Within DFT-r2SCAN, the (20-3) surface of La2Pt4B (C2/m) is found to have a work function Φ of 3.32 eV.